Simulation summary

Formula & Symmetry & Method & B0 [GPa] \\
\hline
ordered Sc0.5In0.5N & #166 & PET-MAD-S 1.6 (machine-learned potential) & 193 \\
K3ClI2 & #164 & MACE-MPA-0 (machine-learned potential) & 13 \\
Sn2Si4C5Ge & #8 & DFT (PBEsol) & 153 \\
Co4B3 & #15 & MACE-MPA-0 (machine-learned potential) & 235 \\